DFT results

| compound | space group | case | theory | remark | result |
|---|---|---|---|---|---|
| bond scission in CH₃CH₂CH₂CH₃* yielding CH₃CH₂CH₂CH₂* + H* on hexagonal MoSi₂(101̄1) terminated by Si atoms | - | - | rev-vdW-DF2 | this method missed its lab check | reaction barrier measured from the adsorbed reactant 1.50 eV; energy of the activated complex relative to the reactant in the gas phase 1.09 eV |
| gas-phase reaction Fe(C6H6)(chd) → Fe(C6H6) + chd | - | chd: 1,3-cyclohexadiene | ωB97M-V//PBE0-D3(BJ) | not checked against measurements; the functionals disagree widely; spin-contaminated | BDE_298 207.4 kJ mol⁻¹; ΔG (298 K, 1 bar) 149 kJ mol⁻¹; ΔG (500 K, 1 bar) 108 kJ mol⁻¹; ΔG (700 K, 1 bar) 67 kJ mol⁻¹ |
| the gas-phase reaction Cu(hfac)2(NH3) → Cu(hfac)2 + NH3 | - | hfac: hexafluoroacetylacetonato | PBE0-D3(BJ) | - | Cu-N bond length to the leaving ligand in the reactant 2.015 angstrom; Wiberg-Mayer bond order to the leaving group (total) 0.31; relaxed force constant of the cleaved bond, before cleavage 116 N/m; atoms-in-molecules (AIM) charge on the leaving ligand in the reactant 0.18 e; ΔE_elec for dissociation into unrelaxed fragments 142 kJ mol⁻¹ |
| ZrO2 | Pca21 | Sb on Zr's site | DD-RSH-CAM | this method missed its lab check | transition level ε(+/-) measured from the VBM 3.94 eV; transition level ε(+/-) measured down from the CBM 2.53 eV |
| Si | - | antimony–vacancy pair, charge -2, spin 1/2, about D3d symmetry, nucleus: Si with 4 Si at 2.34 to 2.37 Å, 2.34 Å from the atom with the most spin, mean of 12 alike | DFT-HSE06 | probably depends on the cell's size; sensitive to the k-mesh; the isotropic part lacks core polarization | ²⁹Si isotropic hyperfine coupling constant 4.56 MHz; ²⁹Si anisotropic hyperfine parameter b (with A∥ = a + 2b) 0.30 MHz |
| β-Si3N4(0001) with 6.0 NH2 and 6.0 NH per nm² | - | band of the antisymmetric N-H stretch of weakly hydrogen-bonded NH2 bonded to Si (3 modes per cell) at the reacting site before the step N-H* + HfCp(NMe2)3 → N-Hf(C5H5)(NMe2)2* + HNMe2, 1.5 nm² cell | rev-vdW-DF2 | not checked against measurements | integrated IR absorption intensity per cell, polarised along the surface normal 11 km/mol |
| aqueous-phase HF₂⁻ attack cleaving the Zr–N linkage of the Zr(OH)₃-NH₂ cluster representing an oxidized zirconium nitride surface | - | 3 added explicit waters, c(etchant) = 1 mol/L, via initial addition of the new group to the metal | ωB97M-V/SMD//B3LYP-D4 | this method missed its lab check; includes the metal's uptake of water; the metal may hold too few waters | electronic energy of the product complex relative to the isolated reactants -212.6 kJ mol⁻¹ |
| hydroxylated monoclinic HfO₂(1̄11) surface (2.3 terminal OH/nm², 2.3 bridging OH/nm²) | - | C atom (in C5H6HfO; bonded to H, 2 C and Hf; one of 5 alike) of the adsorbed product of the step (O)2Hf(C5H5)(NMe2)* + H2O → (O)2Hf(C5H5)(OH)* + HNMe2 (earlier: HfCp(NMe2)3 binds at O-H and loses NMe2 as HNMe2, then the grafted group loses NMe2 as HNMe2 to another O-H), surface coverage 0.76 nm⁻² | r2SCAN ΔSCF on r2SCAN+rVV10 geometries | its lab check passed, but had no case like this; the product may have lower forms | C 1s XPS peak position on a binding-energy scale zeroed at the adsorbate-free surface's vacuum level and calibrated with one measured line 289.74 eV |
| GaAs | - | gallium-site vacancy, charge -2, spin 1/2, about C3v symmetry, nucleus: As with 3 Ga at 2.43 to 2.44 Å, 3.7 Å from the atom with the most spin, mean of 3 alike | PBEsol on HSE06 geometries | sensitive to the k-mesh | CQ(⁷⁵As) -39.4 MHz; atomic spin population (Voronoi partitioning) 0.034 electrons |
| an extra O atom in amorphous TaC | - | mean over cells, without zero-point energy | PBEsol on rescaled r2SCAN geometries | not checked against measurements; for H in metallic glasses such barriers are mostly above the measured ones; a learned potential made the glass | Ea per atom for permeation from triplet O₂(g) -0.37 eV |
| cubic C | Fd3̄m | [210] tensile deformation with full transverse and shear relaxation | DFT-r2SCAN | - | dilatation at 1% applied strain in tension 0.9 %; dilatation at 2.5% applied strain in tension 2.2 %; dilatation at 5% applied strain in tension 4.4 %; dilatation at 7.5% applied strain in tension 6.6 %; dilatation at 10% applied strain in tension 8.9 %; dilatation at 12.5% applied strain in tension 11.2 % |
| tetragonal YRe₄Si₂ | P4₂/mnm | r2SCAN-relaxed structure | LAK + Boltzmann transport with a constant mean free path | the same calculation in r2SCAN missed its lab check; so anisotropic that a polycrystal's value can lie far from the mean | ordinary low-field Hall coefficient RH for B ∥ a at 295 K (negative for electrons) 0.900 ×10⁻¹⁰ m³/C; ordinary weak-field Hall coefficient at 295 K with the field along the c axis (negative for electron-like carriers) 0.575 ×10⁻¹⁰ m³/C; ordinary Hall coefficient R0 in the weak-field limit at 295 K, averaged over directions (negative for electron-like carriers) 0.792 ×10⁻¹⁰ m³/C |
| α-Al₂O₃ | - | complex formed by a hydrogen interstitial defect and an aluminum-site vacancy, charge -2, atom: O with 1 H at 0.99 Å and 3 Al at 1.87 to 1.99 Å, 1.0 Å from the defect | r2SCAN ΔSCF | such values missed their lab check | O 1s core-level shift (CLS) referenced to the ideal bulk crystal 0.80 eV; O 1s initial-state CLS vs. defect-free bulk 0.45 eV; screening contribution to the O 1s binding-energy shift with respect to the pristine crystal 0.35 eV |
| the gas-phase dissociative electron attachment e⁻ + NiO(OH) → NiO⁻ + OH | - | - | PBE0-D3(BJ)//ωB97X-D3(BJ) | not checked against measurements; a ground state's spin is unsure | thermochemical threshold at 0 K 2.04 eV |
| O in fcc Cu at the Σ = 11 symmetric tilt boundary, GB plane (113), rotation axis [11̄0] | - | solute swapped for a Cu atom 1.0 Å from the plane of the boundary, one per 0.85 nm² of boundary area | DFT-r2SCAN | this method missed its lab check | segregation energy relative to an interstitial site in bulk Cu (negative = favorable segregation) -0.09 eV |
| cubic Rh | Fm3̄m | unsupported (110) film with a thickness of 1.75 nm, made, number of atomic layers: 13, T: 300 K, transport axis: [11̄0] | PBEsol + non-self-consistent spin-orbit coupling on rescaled r2SCAN geometries | not checked against measurements; functionals differ widely on its moments | ballistic conductance per unit width 35.6 G₀/nm; Sharvin conductance per unit cross section GSh/A 1.59 ×10¹⁵ S/m²; specific ballistic conductance (G/A) divided by its bulk value 0.695; conductivity relative to bulk at the same constant relaxation time 0.524 |
| amorphous SiO2 with 4.1 Si-CH3 per nm² | - | O atom (in C2H4O2; bonded to H and C; donating an H bond to O) of reacted acetic acid (turned into C3H7O2 (with CH3 from the slab, on Si)), coverage 0.69 per nm² | r2SCAN ΔSCF on r2SCAN+rVV10 geometries | not checked against measurements; one small patch, and a learned potential made the glass; other products may be lower | ΔEB(O 1s) referenced to gas-phase AcOH (O bonded to H and C) -2.93 eV; initial-state part of the O 1s shift (relative to O bonded to H and C in gaseous AcOH) -1.65 eV; final-state (screening) part of the O 1s shift (relative to O bonded to H and C in gaseous AcOH) -1.28 eV |
| an O vacancy in a stack of amorphous SiO2 between Ru(0001) electrodes with 1.1 more O per nm² | - | 1.8 Å from the electrode's outer plane at interface 2, at a site bonded to 2 Ru + 1 Si, 10.5×10¹³ per cm² | DFT-HSE06 | one site in one model; run without spin | electron transfer to the electrode from the defect (QTAIM/Bader), number of electrons 0.54 |
| Ru(0001), with a quarter layer of O in hcp hollows (2×2) | - | O atom (bonded to O, and to 2 Ru of the surface) of intact adsorbed O3, coverage 0.99 per nm² | RPBE ΔSCF on r2SCAN+rVV10 geometries | at best metastable, as a reacted form is lower | O 1s XPS peak position on a Fermi-referenced binding-energy scale calibrated with one measured line 531.21 eV |
| single Au atom on a pristine 2D GaS sheet, one monolayer thick and freestanding | - | - | RPBE on r2SCAN+rVV10 geometries | the same calculation in r2SCAN+rVV10 missed its lab check | binding energy at the global-minimum site with respect to the free atom, positive if bound 0.68 eV; transition-state energy for penetration relative to the free atom 1.39 eV |
| Hf₀.₅Zr₀.₅O₂ (Pca2₁) | - | (001) film with εxx = εyy = +3% in the film plane, one Hf₁₆Zr₁₆O₆₄ SQS supercell, homogeneous reversal via space group Pbcm, O atoms traversing the cation planes | r2SCAN+rVV10 | - | average volume per cation in the transition-state structure 33.54 Å3; calculated energy band gap (at the transition state) 3.87 eV |
| zinc-blende GaP | F-43m | Hf on Ga's site, charge +1 | DFT-r2SCAN | - | Hf off-site displacement Δr 0.00 angstrom |
| a free-standing (001) film of 10 cation layers cut from rutile (P42/mnm) TiO2 | - | 2×2 cell, with 4 H2O taken up on each face per 84 Å² cell | r2SCAN+rVV10 | not checked against measurements; sensitive to the arrangement of H | magnitude of the vacuum potential step across the slab 0.01 eV; IE shift vs. bare film (from bulk Ev, avg. of both faces) 0.63 eV |
| cubic Mo | Im3̄m | boron interstitial defect, most favorable B site, 6-fold coordinated by Mo, μ_B = μ(α-rhombohedral B) | PBEsol on rescaled r2SCAN geometries | the same calculation in r2SCAN missed its lab check on heats of solution | solution energy E_sol excluding zero-point energy 1.67 eV |